Calculated properties

- β-Si3N4(0001) with 6.0 NH2 and 6.0 NH per nm², N atom (in C6H18HfN3; bonded to 2 C and Hf; accepting an H bond from N; one of 3 alike) of the adsorbed product of the step N-H* + HfCp(NMe2)3 → N-Hf(NMe2)3* + CpH, coverage 0.67 per nm²: PBEsol ΔSCF on r²SCAN+rVV10 geometries (remark: not checked against measurements; the product may have lower forms) ΔEB(N 1s) relative to N bound to one Hf and 2 C in gaseous (C5H5)Hf[N(CH3)2]3 -1.67 eV